First-principles data

a single Nb adatom on Ir(100) | transition-state theory on PBEsol with r2SCAN+rVV10's prefactor (remark: the same calculation in r2SCAN+rVV10 missed its lab check on barriers; the prefactor is assumed, and may be tenfold off) | rate per path of exchange with a surface atom (25 °C): 2e-12 s⁻¹ | rate per path of exchange with a surface atom (100 °C): 1.4e-07 s⁻¹ | rate per path of exchange with a surface atom (250 °C): 0.047 s⁻¹ | rate per path of exchange with a surface atom (400 °C): 55 s⁻¹